r²SCAN predicts that Ag2CuAuF6 (P-1) has a Pugh ratio (K/G) of 4.01, a longitudinal acoustic velocity of 3.23 km/s, a v_t of 1.39 km/s, a mean sound velocity v_m of 1.58 km/s, a Debye temperature (Θ_D) of 197 K and a minimal lattice thermal conductivity (k_min) of 0.59 W/(m·K).

r²SCAN gives ScNiIrSi3 (I4/mmm) (remark: metallic, and in good metals electrons carry most of the heat) a Pugh ratio (K/G) of 1.76, a longitudinal acoustic velocity of 6.50 km/s, a v_t of 3.69 km/s, a mean sound velocity v_m of 4.11 km/s, a Debye temperature (Θ_D) of 496 K and a minimal lattice thermal conductivity (k_min) of 1.3 W/(m·K).

r²SCAN gives EuIn2 (P63/mmc) (remark: metallic, and in good metals electrons carry most of the heat) a Pugh ratio (K/G) of 1.28, a longitudinal acoustic velocity of 3.47 km/s, a v_t of 2.15 km/s, a mean sound velocity v_m of 2.37 km/s, a Debye temperature (Θ_D) of 232 K and a minimal lattice thermal conductivity (k_min) of 0.47 W/(m·K).

r2SCAN+rVV10 predicts that orthorhombic Ba6BiSe4 (Cmcm) has a Pugh ratio (K/G) of 1.83, a longitudinal acoustic velocity of 3.30 km/s, a v_t of 1.85 km/s, a mean sound velocity v_m of 2.06 km/s, a Debye temperature (Θ_D) of 180 K and a minimal lattice thermal conductivity (k_min) of 0.34 W/(m·K).